[r²SCAN+D3(BJ)] S3 Sn2 Ta1 Te3 (Cm, monoclinic): mean bond length at the Te site for 3-fold coordination = 2.895 angstrom
[r²SCAN+D3(BJ)] ZrNbSn2Te4Se4 (Pm): mean bond length at the Te site for 3-fold coordination = 2.899 angstrom, mean bond length at the Se site for 3-fold coordination = 2.718 angstrom
[r2SCAN meta-GGA] VIr2TeSe5 (Cm): mean bond length at the Te site for 3-fold coordination = 2.668 angstrom, mean bond length at the Se site for 3-fold coordination = 2.508 angstrom
[r2SCAN meta-GGA] Ga2Al2S2TeSe3 (P1): mean bond length at the Te site for 3-fold coordination = 2.628 angstrom